Calculated properties

At the r2SCAN + SOC level, electrons in Bi2ZnZrO6 (space group R3) shows a thermoelectric power (TEP) at 600 K with doping of 1e+18 per cubic centimetre of -652 uV/K, a thermoelectric power (TEP) at 600 K with doping of 1e+19 per cubic centimetre of -454 uV/K, a thermoelectric power (TEP) at 600 K with doping of 1e+20 per cubic centimetre of -260 uV/K and a thermoelectric power (TEP) at 600 K with doping of 1e+21 per cubic centimetre of -95 uV/K. At the r2SCAN + SOC level, n-type carriers in AsF4KO (space group P2_1/c) shows a thermoelectric power (TEP) at 600 K with doping of 1e+18 per cubic centimetre of -561 uV/K, a thermoelectric power (TEP) at 600 K with doping of 1e+19 per cubic centimetre of -364 uV/K, a thermoelectric power (TEP) at 600 K with doping of 1e+20 per cubic centimetre of -177 uV/K and a thermoelectric power (TEP) at 600 K with doping of 1e+21 per cubic centimetre of -47 uV/K.